Computed values

Zr2Pd2AlSb [I-42d]
functional: DFT-r2SCAN
mean Bader basin volume (Zr): 15.4 Å³
mean Bader basin volume (Pd): 26.5 Å³
mean Bader basin volume (Al): 12.8 Å³
mean Bader basin volume (Sb): 27.3 Å³

AsCaSbSrZn [Cmc2_1]
functional: r2SCAN+rVV10
mean Bader basin volume (Sr): 21.5 Å³
mean Bader basin volume (Ca): 14.3 Å³
mean Bader basin volume (Zn): 17.8 Å³
mean Bader basin volume (Sb): 43.5 Å³
mean Bader basin volume (As): 39.4 Å³